Simulation summary

Calculations on cubic SrF2 in Fm-3m with PBE yield a mean electron effective mass of 0.52 electron masses.